DFT results

CsHg2PuBr8 (P-1, no. 2)
functional: r2SCAN+rVV10
Pu local moment: 4.79 Bohr magnetons

MgIn2SnAs4 (I-42m), (101) surface, ending in half a plane of Mg over As, from the bulk band edges
functional: r2SCAN+rVV10
valence band maximum below the vacuum level: 5.00 eV

LaV(PO4)2 (100) surface (C2, no. 5), top layer O, then O, from the bulk band edges
functional: r2SCAN+U
electron affinity χ: 5.68 eV

yttrium pentaphosphate (YP5O14) (C2/c, no. 15), lithium interstitial (Li_i), in the growth that favours it most
functional: r2SCAN with HSE06 band edges
remark: further charges may be stable
formation energy at the VBM for charge state +1: -2.84 eV